Simulation summary

Compound & Space group & System & Method & Result \\
\hline
CuAl2-type NiTa$_{2}$ & #140 & In dopant on a Ni site, substitution level 1/8 & PBEsol & mean density of states in a window of roughly ±0.4 eV centred on E$_{F}$ 0.903 states/eV per atom \\
InPt$_{6}$Nb & #123 & Ti dopant on a Nb site, substitution level 1/4 & PBEsol & mean density of states in a window of roughly ±0.4 eV centred on E$_{F}$ 0.388 states/eV per atom \\
Sr3Ti2AlO9 & P-3m1 & neutral O vacancy (next to 1 Al and 1 Ti), 45-atom cell & PBEsol & mean density of states in a window of roughly ±0.4 eV centred on E$_{F}$ 0.268 states/eV per atom \\
Al$_{7}$La$_{2}$Mg & #115 & Si dopant on an Al site (site 2 of 5), substitution level 1/28 & r²SCAN+SOC & mean density of states in a window of roughly ±0.4 eV centred on E$_{F}$ 0.445 states/eV per atom \\
Ag$_{3}$Y$_{3}$Cd$_{2}$Mg$_{4}$ & #44 & - & HSE06 & mean density of states in a window of roughly ±0.4 eV centred on E$_{F}$ 0.391 states/eV per atom; excess enthalpy over a mechanical mixture of F$\bar{4}$3m Mg$_{2}$YAg and F$\bar{4}$3m Cd$_{2}$YAg 10.30 meV/atom \\
TiHfN & #156 & neutral Hf vacancy defect, 27 atoms/cell & HSE06 & mean density of states in a window of roughly ±0.4 eV centred on E$_{F}$ 0.515 states/eV per atom \\
AlY$_{2}$ & #62 & - & optB88-vdW & mean density of states in a window of roughly ±0.4 eV centred on E$_{F}$ 0.949 states/eV per atom \\
Sc$_{5}$N$_{4}$ & #166 & neutral N vacancy defect (site 1 of 2), 36 atoms/cell & LDA & mean density of states in a window of roughly ±0.4 eV centred on E$_{F}$ 0.378 states/eV per atom \\
TaSi$_{4}$C$_{5}$ & #156 & - & PBEsol & mean density of states in a window of roughly ±0.4 eV centred on E$_{F}$ 0.207 states/eV per atom \\
AlRu$_{4}$Sc$_{2}$Mg & #123 & - & r²SCAN & mean density of states in a window of roughly ±0.4 eV centred on E$_{F}$ 0.938 states/eV per atom \\
MoNbCr$_{2}$N$_{4}$ & #156 & C dopant on a N site (next to 3 Cr and 3 Nb), substitution level 1/16 & LDA & mean density of states in a window of roughly ±0.4 eV centred on E$_{F}$ 0.516 states/eV per atom \\
VHf2TaC4 & R-3m & neutral N interstitial, 32-atom cell & AM05 & mean density of states in a window of roughly ±0.4 eV centred on E$_{F}$ 0.327 states/eV per atom \\